Calculated properties

When an In atom (bonded to 5 O; 3.23 Å from the defect) at an O vacancy (charge +2; the missing O was bonded to 1 In, 1 Ga and 1 Zn; nearest metals Ga at 2.1 Å, In at 2.4 Å, Zn at 2.4 Å, Zn at 2.8 Å and In at 3.2 Å) in low-density non-crystalline InGaZnO$_{4}$ (mass density 5.24 g/cm³) is calculated with r²SCAN (remark: not checked against measurements; a learned potential made the glass; without the cell's charged background, about 0.2 eV higher per unit of positive charge; with the core hole its sign may differ), the initial-state chemical shift of the In 1s binding energy from its mean in the defect-free film is 0.01 eV and the initial-state In 1s core-level binding energy shift relative to the same atom in the defect-free structure is 0.04 eV.